Simulation summary

## Sc2AlCrS6 [R3, rhombohedral]
r²SCAN results
average spin moment per Cr atom including induced moments: 3 μB

## La2NiInO6 [P21/c, monoclinic]
r2SCAN+U results
average spin moment per Ni atom including induced moments: 1 μB